| Crystal | Space group | Functional | Result |
|---|---|---|---|
| orthorhombic CHfInTiV | Pmmm | DFT-r2SCAN | volume per atom 15.6 A^3/atom |
| tetragonal Cu2GaRh | P4/mmm | DFT-r2SCAN | E_f -0.33 eV/atom |